We ran r2SCAN meta-GGA on As1 Gd1 O1 Zn1 (P4/nmm, No. 129) and found that its ω_max is 562 1/cm, its highest zone-center longitudinal optical phonon frequency is 530 1/cm, its first moment of the normalized phonon density of states is 204 1/cm, its equivalent Debye temperature for the first phonon frequency moment is 392 K, its largest phonon band gap is 66 1/cm and its ZPVE is 38.0 meV/atom.